First-principles data

clean Si(001) 2×1, reaction Si2Cl6(g) → Si2Cl5* + Cl* (dissociative adsorption; the two halves go to the two atoms of one dimer) at whichever two nearby dimer atoms give the lowest path (bare Si and bare Si), 2.36 nm² surface cell by transition-state theory on r2SCAN+rVV10 (remark: this method missed its lab check on barriers; a lower path may exist) → log10 of the rate constant of crossing the barrier in s⁻¹ (from the adsorbed state, 800 °C) 10.6, log10 of the rate constant of crossing the barrier in s⁻¹ (from the adsorbed state, 1000 °C) 10.8
amorphous ternary oxide containing indium and gallium in a mole ratio of 3 to 1, O atom (bonded to 1 In and 2 Ga; 2.96 Å from the defect) at interstitial H (charge -1; as H on metal; nearest metals In at 1.8 Å, In at 1.9 Å, Ga at 3.1 Å, In at 3.2 Å and In at 3.4 Å) by HSE06 on r2SCAN geometries (remark: such values missed their lab check; a learned potential made the glass; usually not the lowest form at this charge; includes a lasting rearrangement of the glass) → quadrupole coupling C_Q of ¹⁷O 6.12 MHz
B-tantalum pentoxide, strontium atom occupying a tantalum lattice site (Sr_Ta) by DD-RSH-CAM → distance from the Sr atom to its nearest neighbour, O (charge +3) 2.29 Å, displacement of the Sr atom from the lattice site (charge +3) 0.40 Å, distance from the Sr atom to its nearest neighbour, O (charge +1) 2.26 Å, displacement of the Sr atom from the lattice site (charge +1) 0.38 Å, distance from the Sr atom to its nearest neighbour, O (charge -1) 2.29 Å, displacement of the Sr atom from the lattice site (charge -1) 0.44 Å
ordered Ge₀.₂₅Si₀.₇₅ (P-4m2, #115), gallium atom occupying a silicon lattice site (Ga_Si), chemically ordered alloy, 2g lattice site, coordination shell of 2 Si and 2 Ge with mean radius 2.38 Å by HSE06 (remark: may be too deep; this method missed its lab check) → transition level above valence band (0/-1) 0.22 eV, transition level below conduction band (0/-1) 0.71 eV
reaction Ir(acac)(CO)2* → Ir(CH3C(O)CC(CH3)O)(CO)2* + H* on Ir(111) precovered with 1.2 acac per nm², 1.61 nm² cell, acac: acetylacetonate by harmonic transition-state theory on optB88-vdW//rev-vdW-DF2 (remark: the same calculation in rev-vdW-DF2 missed its lab check on clean surfaces' barriers; may be too fast, as any rise to the separated fragments isn't counted) → log10 of the forward rate constant in s⁻¹ (200 °C) 2.9, log10 of the forward rate constant in s⁻¹ (300 °C) 4.5, log10 of the forward rate constant in s⁻¹ (400 °C) 5.7, log10 of the reaction probability per collision from the gas (300 °C, if the layer doesn't block it) 0.0
O vacancy with added NH near the interface of Si4O5N2 on Si(001), distance from interface 1 into the amorphous Si₄O₅N₂: 0.3 Å by HISS (remark: one site in one model; not checked against measurements) → binding energy (positive if bound) relative to a free NH radical (charge 0 before and after) 5.78 eV, binding energy (positive if bound) relative to a free NH radical (Fermi level at the VBM of Si) 5.78 eV, binding energy (positive if bound) relative to a free NH radical (Fermi level at mid-gap of Si) 5.78 eV, binding energy (positive if bound) relative to a free NH radical (Fermi level at the CBM of Si) 5.78 eV
gas-phase dissociation GaMe(tBu) → Ga(tBu) + CH3 by r2SCAN-D4//ωB97X-D3(BJ) (remark: not checked against measurements) → bond dissociation energy at 0 K 1.50 eV
the transition state of the gas-phase reaction Hf(CH3O)3Cp + HOSiH2OSiH2OH → Hf(OSiH2OSiH2OH)(CH3O)2Cp + CH3OH, singlet path; second reactant: a molecular model of a pair of neighbouring silanols; surface modeled: silica by ωB97X-D3(BJ) → magnitude of the imaginary frequency 634 cm-1, total Hirshfeld charge on the first reactant's atoms 0.17 e
gas-phase dissociative ionization e⁻ + IrMeF3 → IrMeF2⁺ + F + 2 e⁻ by ωB97M-V//ωB97X-D3(BJ) (remark: not checked against measurements; a ground state's spin is unsure) → thermochemical threshold energy at 0 K 12.58 eV
O atom elimination from OsOCl₄ upon gas-phase electron capture to leave the OsCl₄⁻ anion by ωB97M-V//ωB97X-D3(BJ) (remark: not checked against measurements; far from the other functionals) → thermochemical threshold energy at 0 K 0.25 eV
β-Si3N4(0001) with 6.0 NH2 and 6.0 NH per nm², etch step (*N)2(*NH)Si(SH) + HF(g) → (*N)2(*NH)SiF + H2S(g) (HF replacing SH), 1.50 nm² cell by r2SCAN+rVV10 → Si-F distance at the transition state (a bond that the reaction forms) 2.28 Å, S-H distance at the transition state (a bond that the reaction forms) 1.36 Å, F-H distance at the transition state (a bond that the reaction breaks) 1.97 Å, Si-S distance at the transition state (a bond that the reaction breaks) 2.35 Å
Ti(CH3CH(CH3)O)2(NH) adsorbed on N/Ti-terminated TiN(100) by rev-vdW-DF2 → shortest bond from adsorbate Ti to surface N 1.95 Å, shortest bond from adsorbate Ti to surface Ti 2.75 Å, shortest bond from adsorbate O to surface Ti 2.14 Å, shortest bond from adsorbate N to surface Ti 2.16 Å, C-C bond length within the adsorbate 1.52 Å, longest Ti-O bond length within the adsorbate 1.95 Å
gaseous Ni(MeCp)H, name: hydrido(methylcyclopentadienyl)nickel by ωB97M-V//ωB97X-D3(BJ) → change in the anion's energy on relaxing from the neutral's geometry -0.14 eV
gaseous Zn(tBu)Cl by PBE0-D3(BJ) → dipole moment 2.78 D, HOMO energy -7.36 eV, calculated HOMO-LUMO gap 6.64 eV, zero-point energy 320.0 kJ/mol, standard entropy at 298 K 373 J/(mol K), harmonic wavenumber of the strongest infrared band 2999 cm-1
ZrO₂ (polar orthorhombic, Pca2_1) co-doped with La on 6.25% and Gd on 6.25% of cation sites, with charge-compensating vacancies on 3.12% of the O sublattice, zero external stress, random alloy modelled by one Zr₂₈La₂Gd₂O₆₂ SQS by HSE06 (remark: the polar phase is strongly distorted; linear only in small fields) → mean static permittivity (at fixed strain) 27.7, static permittivity along the long axis a (at fixed strain) 22.3, static permittivity along b (at fixed strain) 27.8, static permittivity along the polar axis c (at fixed strain) 33.2
bare Al(111), adsorbed product of the step HfCl4 → HfCl3* + Cl*, coverage 0.91 per nm² by r2SCAN on r2SCAN+rVV10 geometries (remark: the product may have lower forms) → work function with the adsorbate 5.11 eV
a-In–Ga–Zn–O with cation ratio In:Ga:Zn = 3:1:1, O atom (neighbours Zn at 2.18 Å (which has 5 O), In at 2.18 Å (5 O), In at 2.19 Å (6 O), In at 2.41 Å (5 O); 3.36 Å from the defect) at an O vacancy holding one H (charge -1; as H on metal; the missing O was bonded to 3 In and 1 Ga; nearest metals Ga at 1.4 Å, In at 2.0 Å, In at 2.5 Å, In at 3.6 Å and Ga at 3.9 Å) by LAK on r2SCAN geometries (remark: such values missed their lab check; a learned potential made the glass; metals trap two of the electrons, and in HSE06 such forms are almost never as stable as charge +1) → quadrupole coupling C_Q of ¹⁷O -2.68 MHz, field-gradient asymmetry η 0.14
Sr3In11 (Immm), r2SCAN structure, axes a < b < c by HSE06 + Boltzmann transport with a constant mean free path (remark: the same calculation in r2SCAN missed its lab check; a component's sign depends on the scattering that is assumed) → ordinary weak-field Hall coefficient at 295 K (negative if electron-like) (field along a) 1.96 ×10⁻¹⁰ m³/C, ordinary weak-field Hall coefficient at 295 K (negative if electron-like) (field along b) 3.44 ×10⁻¹⁰ m³/C, ordinary weak-field Hall coefficient at 295 K (negative if electron-like) (field along c) -3.30 ×10⁻¹⁰ m³/C, ordinary weak-field Hall coefficient at 295 K (negative if electron-like) (averaged over directions) 0.696 ×10⁻¹⁰ m³/C
cyclo[CH(SiCl₂)CHCHCHCH] adsorbate on tetragonal MoSi₂(112) with Si termination by rev-vdW-DF2 (remark: this method missed its lab check; the surface itself rearranges) → formation energy (against HCl(g), SiH4(g), CH4(g) and H2(g)) 1.99 eV
bond-breaking step MoCl₄* → MoCl₃* + Cl* on boron-precovered molybdenum (110), 23.2 B nm⁻², surface cell area 1.12 nm² by r2SCAN+rVV10//rev-vdW-DF2 (remark: the same calculation in rev-vdW-DF2 missed its lab check on clean surfaces' barriers; the barrier may be too low, as DFT didn't follow the whole path) → energy of the transition state relative to the gas-phase reactant -2.67 eV, energy of the transition state less that on the clean surface, both relative to the gas 3.06 eV
monoclinic P21/c HfO₂ doped with 25% Zr on the cation sites, zero external stress, random alloy modelled by one Hf₂₄Zr₈O₆₄ SQS by PBEsol (remark: not checked against measurements) → energy relative to the polar Pca21 phase -58.5 meV per formula unit
hydroxylated (0001) surface of α-Al₂O₃ with a bridging OH density of 15.3 nm⁻², O atom (bonded to H and C) of intact adsorbed CF3COOH, adsorbed at an areal density of 0.73/nm² by PBEsol ΔSCF on r2SCAN+rVV10 geometries (remark: not checked against measurements; partly dissociated, with a bond stretched by over 18%) → core-level O 1s binding-energy shift (relative to O bonded to H and C in gaseous CF3COOH) -4.17 eV
gaseous BMe2(NMe2), name: (dimethylamino)dimethylborane by B2GP-PLYP-D3(BJ)//ωB97X-D3(BJ) → vertical ionization energy 9.00 eV
amorphous SiO2 with 4.1 OH per nm², reaction O-H* + MoCl5 → O-MoCl4* + HCl at a full inhibitor layer of dichlorodimethylsilane (bound by SiMe2Cl2 + H* → SiC2H6Cl* + HCl; 2.8 per nm²), less one molecule per cell,, 1.45 nm² cell by rev-vdW-DF2//r2SCAN+rVV10 (remark: not checked against measurements; one patch of a glass that a learned potential made; the slab has a lower form) → transition-state energy (relative to the separated reactants) 0.37 eV, activation barrier (from the adsorbed state) 0.95 eV, shift of the transition-state energy by the inhibitor (inhibited less uninhibited surface, each at its best site) 0.68 eV, reaction energy (from the separated reactants to the adsorbed products) -0.24 eV, reaction energy (from the separated reactants to the separated products) 0.02 eV
Mg/Si co-doped zinc-blende GaN (16.7% Mg and 16.7% Si, as fractions of cation sites), zero external stress, random alloy modelled by one Ga₃₂Mg₈Si₈N₄₈ SQS by HSE06 on r2SCAN+rVV10 geometries (remark: this method missed its lab check) → calculated band gap (counting any defect levels) 3.28 eV
the first transition state in the aqueous cleavage of the Si-O bond of Si(OSiH3)(OH)2-OH (a cluster model of SiO2) by HF, 3 further explicit waters, etchant at 1 mol/L, associative path; at this point: Si-F forms and 2 H transfers by B3LYP-D4/C-PCM → Si-O distance (bond to the leaving group) 1.671 Å, magnitude of the imaginary frequency 138 cm-1, Si-F distance (forming bond) 2.079 Å, angle between the forming bond and the bond to the leaving group 83 degrees
Cu (copper) (Fm-3m, #225), under (110)[1-10] shear, all other stress components relaxed by r2SCAN → strain normal to the plane (at 15.8% shear strain) -2.4 %, strain normal to the plane (at 17.5% shear strain) -2.9 %
an O vacancy near the interface of SiO2 on Si(110), 0.2 Å into the amorphous SiO2 from interface 1, at a site bonded to 2 Si by HISS (remark: one site in one model; one charge is only metastable; the same calculation in HSE06 missed its lab check) → transition level above valence band of Si (+1/0) -1.44 eV
clean (0001) surface of ruthenium, reaction Hf(NMe2)4 → C8H23HfN4* + H* (by C-H scission; Hf(NMe2)4 = tetrakis(dimethylamido)hafnium) at a full inhibitor layer of 2,2,6,6-tetramethyl-3,5-heptanedione (enol) (bound by Hthd → C11H19O2* + ½ H2; 1.9 per nm²), 1.57 nm² supercell by rev-vdW-DF2//r2SCAN+rVV10 (remark: not checked against measurements; a product has no bond to the surface, and might desorb) → reaction energy (from the separated reactants to the adsorbed products) 0.59 eV
Al3Zr (I4/mmm), randomly placed Zr atoms on Al sites, D023 structure, 12.0 per 100 lattice sites, or 16% of the Al sites by r2SCAN on PBEsol geometries → rough share of the projected density of states at the Fermi level (on Zr) 88 %, rough share of the projected density of states at the Fermi level (on Al) 12 %
monolayer PtSe₂ on monolayer SnS₂ (parallel, AbC AbC → AbC BcA sliding), stacking order: bottom → top, anions: uppercase, in-plane lattices: strained to match by optB86b-vdW (remark: not checked against measurements) → lattice constant 3.690 Å, change in the electrostatic potential step (vacuum above minus below) 73.0 mV, switchable 2D polarization (half the magnitude of the change in the vertical dipole per area) 0.323 pC/m
hcp hafnium (P6₃/mmc, #194), relaxed using the r2SCAN functional by PBEsol → ballistic conductance per area (across the (0001) plane) 0.601 ×10¹⁵ S/m², ballistic conductance per area (across the (10-10) plane) 0.518 ×10¹⁵ S/m², ballistic conductance per area (across the (11-20) plane) 0.528 ×10¹⁵ S/m², ballistic conductance per area (across the (10-11) plane) 0.536 ×10¹⁵ S/m²